Computed values

Sc4TiCd5 (P4/mmm) (-0.5% biaxial strain in the (110) plane) was studied in HSE06 hybrid DFT, where its density of states N(E) averaged over approximately E$_{F}$ ± 0.2 eV equals 0.529 states/eV per atom, its spin polarization around the Fermi energy equals -4.04 % and its largest atomic spin magnetic moment equals 1.173 μ_B.

CuCrTa$_{2}$ (P4/mmm) was studied in r2SCAN meta-GGA, where its density of states N(E) averaged over approximately E$_{F}$ ± 0.2 eV equals 0.873 states/eV per atom, its average electron speed at the Fermi level equals 2.978 10⁵ m/s, its Voigt–Reuss–Hill shear modulus equals 51.13 GPa, its Young's modulus E in the Hill approximation equals 142.0 GPa, its C$_{11}$ equals 312.1 GPa and its C$_{12}$ equals 179.6 GPa.

La$_{3}$MgO (Pm-3m) was studied in vdW-DF2, where its density of states N(E) averaged over approximately E$_{F}$ ± 0.2 eV equals 0.889 states/eV per atom.

Within DFT (PBEsol), Co$_{4}$RuIrSc$_{2}$C$_{2}$ (I4/mmm) is found to have a density of states N(E) averaged over approximately E$_{F}$ ± 0.2 eV of 0.546 states/eV per atom, a spin polarization around the Fermi energy of -40.67 % and a largest atomic spin magnetic moment of 0.269 μ_B.

Within optB88-vdW, TiFePb (P63/mmc) (remark: not the ground state) is found to have a density of states N(E) averaged over approximately E$_{F}$ ± 0.2 eV of 1.246 states/eV per atom and a spin polarization around the Fermi energy of -46.49 %.

Within DFT (PBEsol), Co5CuAl4 (P4/mmm) (at 10 GPa) is found to have a density of states N(E) averaged over approximately E$_{F}$ ± 0.2 eV of 0.657 states/eV per atom, a spin polarization around the Fermi energy of -30.33 % and a largest atomic spin magnetic moment of 0.295 μ_B.

Within optB88-vdW, NiCoLa$_{2}$C (P4/mmm) is found to have a density of states N(E) averaged over approximately E$_{F}$ ± 0.2 eV of 0.587 states/eV per atom.

Al$_{6}$Cu$_{2}$AgNi (P3m1) was studied in HSE03+SOC, where its density of states N(E) averaged over approximately E$_{F}$ ± 0.2 eV equals 0.252 states/eV per atom.

BaPdSiGe2 (I4mm) (+2.25% biaxial strain in the (001) plane, other dimensions held) was studied in v2-sregTM, where its density of states N(E) averaged over approximately E$_{F}$ ± 0.2 eV equals 0.411 states/eV per atom.

Within r2SCAN+D3(BJ), Ge$_{3}$S$_{4}$Te$_{2}$ (P3m1) ((0001) biaxial strain, ε = -0.5%) is found to have a density of states N(E) averaged over approximately E$_{F}$ ± 0.2 eV of 0.445 states/eV per atom, an energy difference ΔE with respect to the unstrained lattice of 0.729 meV atom⁻¹ and a mean biaxial stress (tension positive) of -0.876 GPa.

ordered CoSi$_{0.5}$Ge$_{0.5}$ (Cm) (uniaxial strain ∥ [001]: +1.6%) was studied in vdW-DF3-opt2, where its density of states N(E) averaged over approximately E$_{F}$ ± 0.2 eV equals 0.533 states/eV per atom.

Y5Se4S (I4/mmm) (on the lattice of La5Se4S) was studied in HSE06 hybrid DFT, where its density of states N(E) averaged over approximately E$_{F}$ ± 0.2 eV equals 0.500 states/eV per atom.

Sb2Ga2SSe5 (P-3m1) (-0.5% uniaxial strain along [11-20]) was studied in r2SCAN+D3(BJ), where its density of states N(E) averaged over approximately E$_{F}$ ± 0.2 eV equals 0.132 states/eV per atom, its energy difference ΔE with respect to the unstrained lattice equals 0.146 meV atom⁻¹ and its uniaxial stress (tension positive) equals -0.411 GPa.

Ag3Co3Al (R3m) (spins ferromagnetic) was studied in v2-sregTM, where its density of states N(E) averaged over approximately E$_{F}$ ± 0.2 eV equals 0.560 states/eV per atom, its spin polarization around the Fermi energy equals -30.95 % and its largest atomic spin magnetic moment equals 1.888 μ_B.

Within DFT (PBEsol), InFe$_{3}$ (P6$_{3}$/mmc) (120° magnetic order) is found to have a density of states N(E) averaged over approximately E$_{F}$ ± 0.2 eV of 1.406 states/eV per atom, a largest atomic spin magnetic moment of 1.998 μ_B and an energy difference E − E(ferromagnetic start) of 277.7 meV per Fe atom.

PtFeMnTi (Pmmm) (uniaxial strain ∥ [001]: +2.4%) was studied in DFT-LDA, where its density of states N(E) averaged over approximately E$_{F}$ ± 0.2 eV equals 0.858 states/eV per atom, its average electron speed at the Fermi level equals 2.656 10⁵ m/s, its spin polarization around the Fermi energy equals -5.56 % and its largest atomic spin magnetic moment equals 2.808 μ_B.

SnTaZrSe$_{6}$ (Cm) was studied in optPBE-vdW, where its density of states N(E) averaged over approximately E$_{F}$ ± 0.2 eV equals 0.279 states/eV per atom.

A15 Zr3Au (Pm-3n) (-2% biaxial strain in the (110) plane) was studied in r2SCAN meta-GGA, where its density of states N(E) averaged over approximately E$_{F}$ ± 0.2 eV equals 0.953 states/eV per atom, its energy difference ΔE with respect to the unstrained lattice equals 10.52 meV atom⁻¹ and its mean biaxial stress (tension positive) equals -4.305 GPa.

B11 AuTi (uniaxial strain ∥ [001]: -1.6%) was studied in HSE06 hybrid DFT, where its density of states N(E) averaged over approximately E$_{F}$ ± 0.2 eV equals 0.394 states/eV per atom and its average electron speed at the Fermi level equals 5.745 10⁵ m/s.

Within AM05, MoCr3Al2C2 (P3m1) is found to have a density of states N(E) averaged over approximately E$_{F}$ ± 0.2 eV of 0.750 states/eV per atom.

Sc4IrNi2Zn (R-3m) (-1.5% uniaxial strain along [1-100], other dimensions held) was studied in r2SCAN meta-GGA, where its density of states N(E) averaged over approximately E$_{F}$ ± 0.2 eV equals 0.571 states/eV per atom, its energy difference ΔE with respect to the unstrained lattice equals 2.524 meV atom⁻¹ and its uniaxial stress (tension positive) equals -3.014 GPa.

W$_{2}$Hf$_{2}$C$_{3}$ (C2/m) was studied in vdW-DF3-opt1, where its density of states N(E) averaged over approximately E$_{F}$ ± 0.2 eV equals 0.410 states/eV per atom.

Within DFT-LDA, A15 Nb is found to have a density of states N(E) averaged over approximately E$_{F}$ ± 0.2 eV of 1.469 states/eV per atom.

ZrScN$_{2}$ (P4/mmm) was studied in DFT (PBEsol), where its density of states N(E) averaged over approximately E$_{F}$ ± 0.2 eV equals 0.219 states/eV per atom and its average electron speed at the Fermi level equals 8.827 10⁵ m/s.

Within SCAN, L12 NbRu3 (Pm-3m) (+2.4% uniaxial strain along [110]) is found to have a density of states N(E) averaged over approximately E$_{F}$ ± 0.2 eV of 1.105 states/eV per atom and an average electron speed at the Fermi level of 4.710 10⁵ m/s.

AlNiRhMn (Pmmm) (keeping the MnRhNiGa lattice) was studied in r2SCAN meta-GGA, where its density of states N(E) averaged over approximately E$_{F}$ ± 0.2 eV equals 0.320 states/eV per atom, its average electron speed at the Fermi level equals 5.063 10⁵ m/s, its spin polarization around the Fermi energy equals 9.12 %, its largest atomic spin magnetic moment equals 3.862 μ_B and its local orbital moment on the most magnetic species equals 0.009 μ_B.

GaZn$_{2}$AlNi$_{3}$ (C2/m) was studied in mBEEF, where its density of states N(E) averaged over approximately E$_{F}$ ± 0.2 eV equals 0.496 states/eV per atom.

Sn$_{2}$NiCoCu (P3m1) was studied in DFT (PBEsol), where its density of states N(E) averaged over approximately E$_{F}$ ± 0.2 eV equals 0.551 states/eV per atom.

Within mBEEF, GaAu$_{2}$Mg (Fm-3m) (biaxially strained by +2.4% in the (001) plane, cell otherwise fixed) is found to have a density of states N(E) averaged over approximately E$_{F}$ ± 0.2 eV of 0.273 states/eV per atom, an average electron speed at the Fermi level of 11.74 10⁵ m/s and a mean biaxial stress (tension positive) of 3.559 GPa.

Within PBEsol+SOC, Ag$_{2}$CoSc$_{3}$ (P4/mmm) ((001) biaxial strain, ε = +1.5%) is found to have a density of states N(E) averaged over approximately E$_{F}$ ± 0.2 eV of 0.849 states/eV per atom, a largest atomic spin magnetic moment of 0.697 μ_B and a maximum absolute local orbital moment of 0.043 μ_B.

Ta2Au (Fmmm) was studied in vdW-DF-cx, where its density of states N(E) averaged over approximately E$_{F}$ ± 0.2 eV equals 0.637 states/eV per atom and its average electron speed at the Fermi level equals 5.074 10⁵ m/s.

TcPt3O6 (Cmmm) was studied in vdW-DF3-opt1, where its density of states N(E) averaged over approximately E$_{F}$ ± 0.2 eV equals 0.462 states/eV per atom.